Relaxed structures from a DFT study of Se on N's site at the threading edge (a-type) dislocation in AlN (P63mc)

They can include metastable forms and reference structures, such as a clean host or a free molecule. Learned potentials proposed many of the starting structures, and made any amorphous part.

The defect in the dipole's cell (Al340N339Se, charge -1), relaxed in r2SCAN:
680
Lattice="26.4386 0 -0.0002 1.6211 26.9622 -0.0001 0 0 9.9566" pbc="T T T"
Al 23.516 18.862 0.036
Al 26.34 19.311 0.001
Al 20.869 18.893 0.072
Al 19.928 22.041 0.069
Al 24.323 21.979 0.067
N 8.983 9.063 1.823
N 22.202 16.215 1.841
N 19.316 16.464 1.844
N 18.011 19.365 1.845
N 22.186 0.148 1.904
N 18.91 0.185 1.903
N 25.502 0.276 1.9
N 2.384 0.446 1.899
N 15.578 0.378 1.901
N 5.695 0.613 1.9
N 12.262 0.574 1.9
N 8.977 0.677 1.901
N 20.565 2.817 1.898
N 23.801 2.832 1.899
N 0.642 2.949 1.899
N 17.319 2.898 1.9
N 3.958 3.119 1.9
N 14.014 3.081 1.901
N 7.315 3.32 1.903
N 10.662 3.303 1.903
N 19.005 5.515 1.895
N 22.183 5.479 1.894
N 25.371 5.525 1.896
N 15.801 5.634 1.9
N 2.163 5.657 1.901
N 5.46 5.875 1.908
N 12.517 5.854 1.908
N 8.977 6.255 1.935
N 20.657 8.185 1.884
N 23.721 8.184 1.885
N 17.615 8.28 1.884
N 26.774 8.279 1.887
N 3.336 8.469 1.883
N 14.627 8.461 1.881
N 11.754 8.743 1.859
N 6.21 8.759 1.859
N 22.191 10.881 1.875
N 25.177 10.939 1.878
N 19.21 10.951 1.874
N 1.685 11.123 1.881
N 16.271 11.135 1.876
N 4.588 11.376 1.875
N 13.37 11.372 1.872
N 7.485 11.621 1.86
N 10.479 11.618 1.859
N 20.716 13.606 1.86
N 23.672 13.591 1.867
N 17.802 13.81 1.867
N 26.592 13.777 1.876
N 3.059 14.026 1.88
N 14.894 14.037 1.872
N 5.987 14.236 1.875
N 11.971 14.238 1.87
N 8.98 14.308 1.871
N 25.085 16.407 1.859
N 1.534 16.684 1.883
N 16.414 16.709 1.866
N 4.476 16.88 1.881
N 13.474 16.891 1.872
N 7.47 16.982 1.879
N 10.483 16.985 1.876
N 23.563 19.006 1.859
N 20.895 19.067 1.856
N 26.371 19.328 1.88
N 2.889 19.518 1.885
N 15.047 19.543 1.87
N 5.914 19.635 1.884
N 12.026 19.649 1.878
N 8.972 19.68 1.882
N 24.214 21.839 1.935
N 19.94 21.979 1.86
N 16.836 22.129 1.865
N 27.464 22.074 1.884
N 4.216 22.229 1.891
N 7.385 22.321 1.89
N 10.541 22.338 1.887
N 13.689 22.273 1.882
N 22.169 24.393 1.911
N 25.563 24.555 1.902
N 2.449 24.746 1.899
N 18.737 24.657 1.904
N 15.438 24.834 1.893
N 5.725 24.9 1.896
N 8.965 24.982 1.895
N 12.19 24.961 1.894
Al 18.929 1.991 2.478
Al 22.179 1.958 2.478
Al 25.462 2.07 2.479
Al 2.333 2.234 2.479
Al 15.632 2.166 2.48
Al 5.666 2.413 2.479
Al 12.307 2.373 2.479
Al 8.986 2.487 2.478
Al 20.584 4.614 2.479
Al 23.783 4.63 2.48
Al 0.574 4.738 2.482
Al 17.38 4.694 2.48
Al 3.851 4.903 2.484
Al 14.122 4.867 2.484
Al 7.217 5.11 2.501
Al 10.777 5.089 2.506
Al 19.104 7.311 2.481
Al 22.187 7.274 2.481
Al 25.276 7.32 2.483
Al 1.908 7.445 2.487
Al 16.052 7.427 2.484
Al 4.905 7.636 2.488
Al 13.062 7.62 2.487
Al 7.725 7.939 2.494
Al 10.234 7.928 2.493
Al 20.68 9.977 2.478
Al 23.698 9.975 2.481
Al 17.686 10.077 2.478
Al 26.703 10.072 2.483
Al 3.22 10.265 2.482
Al 14.742 10.263 2.478
Al 6.12 10.531 2.478
Al 11.844 10.521 2.475
Al 8.983 10.76 2.475
Al 19.207 12.739 2.472
Al 22.187 12.661 2.474
Al 25.176 12.721 2.48
Al 1.676 12.916 2.481
Al 16.284 12.937 2.472
Al 4.585 13.162 2.481
Al 13.376 13.164 2.474
Al 7.501 13.371 2.481
Al 10.463 13.37 2.479
Al 20.691 15.378 2.465
Al 23.68 15.355 2.479
Al 17.801 15.612 2.466
Al 26.6 15.561 2.48
Al 3.062 15.818 2.483
Al 14.896 15.836 2.471
Al 5.999 16.009 2.483
Al 11.96 16.015 2.477
Al 8.98 16.078 2.48
Al 22.159 17.948 2.473
Al 25.058 18.17 2.486
Al 19.374 18.275 2.472
Al 1.471 18.478 2.487
Al 16.487 18.514 2.465
Al 4.434 18.664 2.483
Al 13.516 18.68 2.473
Al 7.457 18.762 2.48
Al 10.496 18.767 2.477
Al 18.389 21.142 2.461
Al 25.973 21.079 2.496
Al 2.674 21.295 2.476
Al 15.235 21.328 2.465
Al 5.828 21.418 2.476
Al 12.103 21.435 2.471
Al 8.97 21.465 2.475
Al 20.354 23.634 2.492
Al 23.913 23.652 2.494
Al 17.045 23.901 2.464
Al 27.28 23.852 2.478
Al 4.125 24.013 2.476
Al 7.364 24.109 2.475
Al 10.575 24.127 2.474
Al 13.789 24.058 2.47
Al 22.154 26.232 2.477
Al 18.821 26.423 2.484
Al 25.491 26.356 2.478
Al 2.382 26.532 2.478
Al 15.506 26.622 2.474
Al 5.693 26.691 2.476
Al 8.97 26.779 2.475
Al 12.224 26.757 2.474
Al 22.916 20.587 2.619
N 7.693 7.849 4.345
N 10.265 7.838 4.346
N 8.981 10.73 4.332
N 20.684 15.347 4.341
N 22.144 17.954 4.31
N 25.08 18.13 4.346
N 19.313 18.189 4.332
N 18.249 21.14 4.349
N 18.927 2.012 4.39
N 22.182 1.98 4.39
N 25.466 2.098 4.388
N 15.632 2.189 4.391
N 2.335 2.265 4.389
N 5.669 2.441 4.393
N 12.3 2.403 4.394
N 8.984 2.512 4.393
N 20.587 4.627 4.384
N 23.784 4.645 4.384
N 17.383 4.709 4.385
N 0.572 4.758 4.385
N 3.845 4.926 4.389
N 14.125 4.886 4.39
N 7.228 5.141 4.396
N 10.753 5.125 4.397
N 19.11 7.307 4.374
N 22.188 7.274 4.374
N 25.273 7.32 4.375
N 1.893 7.439 4.373
N 16.065 7.416 4.372
N 4.873 7.612 4.366
N 13.092 7.593 4.366
N 20.679 9.965 4.366
N 23.702 9.965 4.368
N 17.68 10.058 4.366
N 26.709 10.059 4.37
N 3.227 10.244 4.37
N 14.735 10.239 4.366
N 6.123 10.502 4.358
N 11.838 10.49 4.357
N 22.189 12.645 4.358
N 19.196 12.714 4.357
N 25.186 12.707 4.364
N 1.694 12.893 4.369
N 16.266 12.907 4.362
N 4.6 13.139 4.367
N 13.359 13.138 4.362
N 7.508 13.35 4.356
N 10.453 13.348 4.354
N 23.682 15.346 4.354
N 26.62 15.533 4.365
N 17.778 15.568 4.354
N 3.076 15.797 4.371
N 14.878 15.808 4.36
N 6.007 15.993 4.367
N 11.947 15.996 4.362
N 8.978 16.064 4.363
N 1.475 18.46 4.375
N 16.457 18.485 4.355
N 4.437 18.654 4.375
N 13.5 18.665 4.365
N 7.455 18.756 4.373
N 10.488 18.759 4.37
N 26.017 21.097 4.392
N 2.684 21.301 4.388
N 15.199 21.332 4.375
N 5.828 21.424 4.383
N 12.09 21.439 4.376
N 8.966 21.471 4.379
N 20.403 23.655 4.396
N 23.942 23.668 4.399
N 17.033 23.938 4.383
N 27.285 23.878 4.394
N 4.126 24.035 4.388
N 7.363 24.127 4.385
N 10.571 24.143 4.383
N 13.781 24.081 4.382
N 22.161 26.256 4.398
N 18.828 26.438 4.397
N 25.498 26.39 4.391
N 2.386 26.565 4.389
N 5.695 26.719 4.389
N 15.498 26.656 4.388
N 8.969 26.803 4.388
N 12.218 26.782 4.388
N 23.084 20.629 4.459
Al 5.447 5.883 4.943
Al 12.533 5.858 4.943
Al 8.982 6.308 4.863
Al 8.983 9.004 4.945
Al 20.807 19.217 4.861
Al 18.023 19.363 4.941
Al 20.043 21.716 4.942
Al 18.902 0.193 4.964
Al 22.178 0.166 4.964
Al 25.501 0.305 4.966
Al 15.588 0.381 4.965
Al 2.385 0.475 4.967
Al 5.698 0.635 4.965
Al 12.266 0.591 4.963
Al 8.981 0.694 4.963
Al 20.561 2.829 4.965
Al 17.319 2.912 4.964
Al 23.799 2.851 4.965
Al 0.641 2.974 4.965
Al 3.957 3.145 4.963
Al 14.019 3.096 4.962
Al 7.317 3.344 4.957
Al 10.664 3.326 4.957
Al 19.009 5.521 4.963
Al 22.182 5.487 4.965
Al 25.366 5.537 4.964
Al 15.812 5.64 4.959
Al 2.151 5.669 4.96
Al 20.657 8.183 4.966
Al 23.718 8.184 4.967
Al 17.618 8.272 4.966
Al 26.77 8.275 4.969
Al 14.634 8.445 4.966
Al 3.33 8.455 4.969
Al 6.214 8.724 4.959
Al 11.751 8.708 4.958
Al 19.203 10.941 4.965
Al 22.189 10.875 4.967
Al 25.18 10.931 4.97
Al 1.695 11.105 4.97
Al 16.262 11.117 4.964
Al 4.601 11.353 4.968
Al 13.36 11.35 4.963
Al 7.498 11.593 4.965
Al 10.469 11.59 4.963
Al 20.706 13.599 4.961
Al 23.669 13.588 4.967
Al 17.789 13.792 4.959
Al 26.605 13.756 4.971
Al 3.075 14.004 4.97
Al 14.883 14.018 4.96
Al 6.001 14.216 4.969
Al 11.961 14.219 4.964
Al 8.982 14.293 4.966
Al 22.17 16.246 4.954
Al 25.092 16.378 4.975
Al 19.305 16.452 4.952
Al 1.542 16.663 4.971
Al 16.411 16.696 4.952
Al 4.485 16.864 4.973
Al 13.471 16.877 4.963
Al 7.475 16.971 4.97
Al 10.484 16.975 4.967
Al 23.544 18.92 4.951
Al 26.355 19.311 4.981
Al 2.884 19.507 4.978
Al 15.054 19.537 4.961
Al 5.914 19.631 4.974
Al 12.03 19.645 4.967
Al 8.974 19.678 4.97
Al 24.313 21.869 4.975
Al 16.834 22.14 4.967
Al 27.485 22.09 4.988
Al 4.22 22.241 4.974
Al 7.388 22.331 4.97
Al 10.544 22.345 4.967
Al 13.691 22.28 4.966
Al 22.135 24.398 4.966
Al 18.777 24.602 4.963
Al 25.556 24.591 4.973
Al 2.448 24.775 4.97
Al 15.45 24.849 4.962
Al 5.727 24.922 4.969
Al 8.969 24.998 4.966
Al 12.196 24.975 4.964
N 11.754 8.743 6.837
N 6.21 8.759 6.837
N 8.983 9.063 6.801
N 13.371 11.373 6.85
N 7.486 11.622 6.839
N 10.479 11.619 6.837
N 20.717 13.607 6.839
N 23.673 13.59 6.843
N 17.807 13.816 6.848
N 14.896 14.038 6.85
N 11.972 14.239 6.848
N 8.981 14.308 6.849
N 22.202 16.219 6.817
N 19.333 16.485 6.838
N 16.42 16.714 6.842
N 23.554 19.011 6.804
N 20.964 19.126 6.773
N 18.037 19.377 6.831
N 15.059 19.543 6.85
Al 22.402 20.561 6.756
N 20.078 21.934 6.829
N 18.912 0.184 6.882
N 22.185 0.151 6.881
N 25.501 0.275 6.878
N 2.383 0.445 6.878
N 15.581 0.372 6.878
N 5.695 0.612 6.878
N 12.263 0.572 6.878
N 8.978 0.677 6.88
N 20.564 2.818 6.876
N 23.801 2.833 6.877
N 0.642 2.949 6.877
N 17.319 2.897 6.878
N 3.958 3.119 6.878
N 14.015 3.079 6.879
N 7.315 3.32 6.881
N 10.662 3.303 6.881
N 19.005 5.515 6.873
N 22.183 5.479 6.872
N 25.371 5.525 6.874
N 15.801 5.633 6.878
N 2.163 5.657 6.878
N 5.459 5.875 6.886
N 12.518 5.854 6.886
N 8.977 6.255 6.913
N 20.657 8.185 6.862
N 23.721 8.184 6.864
N 17.615 8.28 6.862
N 26.775 8.279 6.865
N 3.336 8.47 6.861
N 14.627 8.462 6.86
N 22.191 10.881 6.853
N 25.177 10.939 6.856
N 19.21 10.952 6.852
N 1.685 11.123 6.86
N 16.272 11.138 6.855
N 4.589 11.376 6.854
N 26.593 13.779 6.856
N 3.059 14.026 6.859
N 5.987 14.236 6.853
N 25.085 16.414 6.853
N 1.535 16.686 6.861
N 4.476 16.88 6.86
N 13.477 16.892 6.85
N 7.47 16.982 6.857
N 10.485 16.985 6.854
N 26.362 19.333 6.866
N 2.885 19.517 6.864
N 5.913 19.634 6.863
N 12.031 19.649 6.858
N 8.973 19.68 6.861
N 24.154 21.838 6.852
N 16.869 22.128 6.87
N 27.436 22.066 6.891
N 4.208 22.226 6.875
N 7.384 22.32 6.87
N 10.543 22.337 6.868
N 13.697 22.272 6.867
N 22.168 24.4 6.895
N 18.75 24.637 6.873
N 25.556 24.555 6.885
N 2.445 24.743 6.878
N 15.443 24.832 6.872
N 5.723 24.899 6.876
N 8.965 24.981 6.874
N 12.192 24.96 6.873
Al 19.208 12.74 7.449
Al 16.287 12.942 7.449
Al 20.699 15.381 7.436
Al 23.68 15.354 7.445
Al 17.811 15.624 7.437
Al 14.902 15.839 7.446
Al 22.194 17.958 7.415
Al 25.022 18.2 7.441
Al 19.443 18.316 7.384
Al 16.51 18.518 7.435
Al 13.524 18.68 7.449
Al 25.856 21.084 7.428
Al 18.463 21.153 7.396
Al 15.253 21.326 7.44
Al 20.371 23.639 7.415
Al 23.902 23.61 7.437
Al 17.055 23.905 7.439
Al 13.793 24.058 7.449
Al 22.159 26.235 7.449
Al 18.825 26.416 7.446
Al 18.929 1.991 7.455
Al 22.179 1.959 7.455
Al 25.462 2.069 7.456
Al 2.332 2.233 7.457
Al 15.633 2.163 7.455
Al 5.666 2.412 7.457
Al 12.308 2.372 7.457
Al 8.986 2.487 7.457
Al 20.584 4.615 7.457
Al 23.783 4.63 7.458
Al 0.574 4.738 7.46
Al 17.379 4.694 7.458
Al 3.85 4.903 7.462
Al 14.122 4.867 7.461
Al 7.217 5.11 7.479
Al 10.777 5.088 7.484
Al 19.104 7.311 7.459
Al 22.187 7.274 7.459
Al 25.276 7.32 7.461
Al 1.908 7.445 7.465
Al 16.052 7.427 7.462
Al 4.905 7.636 7.466
Al 13.062 7.62 7.465
Al 7.725 7.939 7.472
Al 10.235 7.928 7.471
Al 20.68 9.977 7.456
Al 23.699 9.975 7.458
Al 17.686 10.078 7.456
Al 26.703 10.072 7.461
Al 3.221 10.265 7.461
Al 14.743 10.265 7.456
Al 6.12 10.531 7.456
Al 11.844 10.522 7.453
Al 8.983 10.76 7.453
Al 22.188 12.662 7.45
Al 25.176 12.721 7.456
Al 1.676 12.917 7.459
Al 4.585 13.162 7.458
Al 13.378 13.165 7.452
Al 7.501 13.371 7.459
Al 10.463 13.37 7.457
Al 26.601 15.566 7.457
Al 3.061 15.819 7.459
Al 5.999 16.01 7.46
Al 11.963 16.015 7.455
Al 8.981 16.078 7.458
Al 1.458 18.482 7.46
Al 4.43 18.665 7.46
Al 7.456 18.762 7.458
Al 10.498 18.767 7.455
Al 2.654 21.291 7.454
Al 5.823 21.417 7.455
Al 12.108 21.434 7.451
Al 8.971 21.465 7.454
Al 27.268 23.849 7.452
Al 4.121 24.011 7.454
Al 7.363 24.109 7.454
Al 10.576 24.126 7.453
Al 25.488 26.355 7.451
Al 2.379 26.53 7.455
Al 15.507 26.62 7.451
Al 5.692 26.69 7.455
Al 8.97 26.779 7.454
Al 12.224 26.756 7.453
N 4.873 7.612 9.344
N 13.091 7.594 9.344
N 7.693 7.849 9.323
N 10.266 7.839 9.324
N 20.678 9.964 9.344
N 23.703 9.964 9.346
N 17.679 10.058 9.344
N 26.711 10.057 9.348
N 3.227 10.245 9.348
N 14.735 10.24 9.344
N 6.123 10.502 9.336
N 11.838 10.491 9.335
N 8.981 10.73 9.31
N 22.19 12.641 9.336
N 19.192 12.711 9.334
N 25.193 12.699 9.341
N 1.694 12.895 9.347
N 16.266 12.91 9.339
N 4.6 13.14 9.345
N 13.359 13.139 9.34
N 10.453 13.348 9.332
N 7.508 13.35 9.334
N 20.682 15.334 9.317
N 23.699 15.318 9.324
N 26.621 15.542 9.342
N 17.778 15.577 9.324
N 3.075 15.799 9.349
N 14.88 15.811 9.337
N 6.007 15.994 9.345
N 11.948 15.997 9.34
N 8.978 16.065 9.342
N 22.191 17.868 9.292
N 19.364 18.221 9.284
N 25.043 18.161 9.327
N 16.486 18.491 9.33
N 13.511 18.666 9.343
N 10.492 18.76 9.348
Se 22.19 20.95 9.266
N 18.407 21.136 9.329
N 15.242 21.325 9.348
N 18.928 2.022 9.367
N 22.183 1.988 9.367
N 25.468 2.103 9.365
N 15.628 2.2 9.367
N 2.335 2.264 9.367
N 5.669 2.44 9.371
N 12.299 2.403 9.372
N 8.985 2.511 9.372
N 20.587 4.631 9.362
N 23.785 4.647 9.362
N 17.382 4.712 9.363
N 0.573 4.759 9.363
N 3.846 4.926 9.367
N 14.123 4.89 9.368
N 7.228 5.14 9.375
N 10.752 5.125 9.376
N 19.109 7.308 9.352
N 22.188 7.275 9.353
N 25.274 7.32 9.353
N 1.894 7.438 9.351
N 16.065 7.417 9.35
N 1.457 18.465 9.353
N 4.43 18.655 9.353
N 7.454 18.757 9.351
N 25.89 21.096 9.376
N 2.655 21.296 9.365
N 5.82 21.423 9.361
N 12.104 21.437 9.354
N 8.967 21.47 9.357
N 23.95 23.699 9.382
N 20.372 23.753 9.357
N 17.048 23.938 9.36
N 27.275 23.878 9.37
N 4.121 24.032 9.366
N 7.362 24.126 9.363
N 10.573 24.142 9.361
N 13.788 24.077 9.36
N 22.163 26.277 9.375
N 25.5 26.408 9.367
N 18.819 26.474 9.363
N 2.384 26.564 9.367
N 5.695 26.718 9.367
N 15.499 26.654 9.366
N 8.969 26.801 9.366
N 12.219 26.78 9.366
Al 8.982 6.308 9.841
Al 18.901 0.209 9.941
Al 22.181 0.179 9.943
Al 25.505 0.313 9.944
Al 15.58 0.399 9.944
Al 2.385 0.474 9.945
Al 5.698 0.634 9.943
Al 12.266 0.591 9.942
Al 8.981 0.693 9.941
Al 20.562 2.834 9.943
Al 17.317 2.916 9.942
Al 23.801 2.854 9.943
Al 0.642 2.976 9.943
Al 3.957 3.145 9.941
Al 14.016 3.101 9.941
Al 7.317 3.343 9.935
Al 10.664 3.326 9.935
Al 19.009 5.523 9.942
Al 22.182 5.489 9.943
Al 25.367 5.537 9.942
Al 15.811 5.641 9.937
Al 2.152 5.669 9.939
Al 5.447 5.883 9.921
Al 12.532 5.86 9.921
Al 20.657 8.183 9.944
Al 23.719 8.183 9.946
Al 17.617 8.272 9.944
Al 26.772 8.274 9.947
Al 14.634 8.447 9.944
Al 3.33 8.456 9.947
Al 6.214 8.724 9.938
Al 11.751 8.709 9.936
Al 8.983 9.004 9.923
Al 19.201 10.938 9.943
Al 22.189 10.871 9.945
Al 25.183 10.926 9.948
Al 1.695 11.106 9.948
Al 16.262 11.119 9.941
Al 4.601 11.354 9.946
Al 13.36 11.351 9.941
Al 7.498 11.593 9.943
Al 10.469 11.59 9.941
Al 20.703 13.585 9.94
Al 23.677 13.569 9.947
Al 17.788 13.793 9.935
Al 26.606 13.758 9.947
Al 3.075 14.005 9.948
Al 14.882 14.019 9.939
Al 6.002 14.217 9.947
Al 11.96 14.22 9.943
Al 8.982 14.293 9.944
Al 22.19 16.165 9.941
Al 19.301 16.436 9.92
Al 25.09 16.376 9.94
Al 16.41 16.697 9.933
Al 13.471 16.877 9.941
Al 7.475 16.972 9.948
Al 10.484 16.975 9.945
Al 18.043 19.355 9.926
Al 15.068 19.532 9.939
Al 12.036 19.643 9.945
Al 8.975 19.677 9.948
Al 16.876 22.132 9.933
Al 27.451 22.088 9.941
Al 4.207 22.238 9.949
Al 7.386 22.329 9.947
Al 10.55 22.343 9.944
Al 13.711 22.275 9.941
Al 22.138 24.441 9.947
Al 25.569 24.622 9.944
Al 2.446 24.773 9.948
Al 15.452 24.846 9.943
Al 5.725 24.919 9.947
Al 8.97 24.996 9.944
Al 12.199 24.972 9.942
Al 1.543 16.665 9.951
Al 4.485 16.864 9.951
Al 2.875 19.505 9.955
Al 5.911 19.63 9.951
Al 18.747 24.678 9.953
